Simulation summary

- CaCuP2 [Cmcm], (001) surface, 12.8 Å film: DFT (r2SCAN) (remark: doubtful: the cells may differ in a second way, such as a distortion that only some of them made, so their differences needn't come from the stated change) mean distance to the nearest neighbour 2.452 Å, shortest distance between two atoms 2.175 Å
- PbSr₂Ge₂ (100) [Cmmm], 8.1 Å thick layer: DFT (r2SCAN) mean distance to the nearest neighbour 2.937 Å, distance between the film's outermost nuclei 6.361 Å, shortest distance between two atoms 2.483 Å
- CoFe₅Mn₂ (11-20) [P3m1], 4.9 Å thick layer: DFT (PBEsol) (remark: doubtful: the cells may differ in a second way, such as a distortion that only some of them made, so their differences needn't come from the stated change) mean distance to the nearest neighbour 2.296 Å, distance between the film's outermost nuclei 3.995 Å, shortest distance between two atoms 2.223 Å
- Y2Sc2AlN5 [C2/m], (100) surface, 14.1 Å film: DFT (r2SCAN) mean distance to the nearest neighbour 2.141 Å, distance between the film's outermost nuclei 12.82 Å, shortest distance between two atoms 1.852 Å
- MoNb₂Ti₄ (001) [P-1], 6.0 Å thick layer: DFT (r2SCAN) mean distance to the nearest neighbour 2.607 Å, distance between the film's outermost nuclei 4.758 Å, shortest distance between two atoms 2.590 Å
- Al₄Cu₂Ni₃Pt (11-20) [P3m1], 8.0 Å thick layer: DFT (r2SCAN) mean distance to the nearest neighbour 2.389 Å, distance between the film's outermost nuclei 6.181 Å, shortest distance between two atoms 2.341 Å
- Sn₂AsTe (11-20) [R3m], 6.1 Å thick layer: DFT (r2SCAN) mean distance to the nearest neighbour 2.772 Å, distance between the film's outermost nuclei 4.236 Å, shortest distance between two atoms 2.696 Å
- CoIr₄Ru₄, film, in (100) orientation,, ≈8-Å-thick layer with the outermost Ir substituted by Cu, indices in the ordered crystal's lattice basis: DFT (PBEsol) mean distance to the nearest neighbour 2.535 Å, height between the outermost atoms 6.465 Å, distance from a replaced site to the nearest atom of the rest of the film 2.520 Å
- MoCr3Rh4 [I4/mmm], (100) surface, 5.6 Å film: DFT (PBEsol) (remark: not the ground state; doubtful) mean distance to the nearest neighbour 2.575 Å, distance between the film's outermost nuclei 3.731 Å, shortest distance between two atoms 2.543 Å
- Ni₄TaP₂ (001) [P4₂/mnm], 7.0 Å thick layer: DFT (r2SCAN) mean distance to the nearest neighbour 2.247 Å, distance between the film's outermost nuclei 5.479 Å, shortest distance between two atoms 2.169 Å
- GaAuAg₂F₆ (010) [C2/m], 17.1 Å thick layer: hybrid DFT (HSE06) mean distance to the nearest neighbour 1.992 Å, distance between the film's outermost nuclei 15.84 Å, shortest distance between two atoms 1.864 Å
- MoHfN₂ (010) [Pnma], 4.5 Å thick layer: DFT (r2SCAN) mean distance to the nearest neighbour 2.025 Å, distance between the film's outermost nuclei 3.015 Å, shortest distance between two atoms 1.979 Å
- Sn₇MgO₈ [Amm2], freestanding sheet, 2 layers thick: rev-vdW-DF2 mean distance to the nearest neighbour 2.159 Å, height between the outermost atoms 7.248 Å, mean spacing of the layers 4.847 Å
- Sn2Si3C2Ge3 [I-4m2], (100) surface, 3.7 Å film: DFT (PBEsol) mean distance to the nearest neighbour 2.220 Å, distance between the film's outermost nuclei 4.082 Å, shortest distance between two atoms 1.793 Å
- Nb5Al3 [I4/mcm], (101) surface, 4.5 Å film: DFT (r2SCAN) mean distance to the nearest neighbour 2.650 Å, distance between the film's outermost nuclei 3.087 Å, shortest distance between two atoms 2.431 Å
- Pt₂La₅ (001) [C2/c], 7.2 Å thick layer: DFT (r2SCAN) mean distance to the nearest neighbour 2.885 Å, distance between the film's outermost nuclei 5.879 Å, shortest distance between two atoms 2.846 Å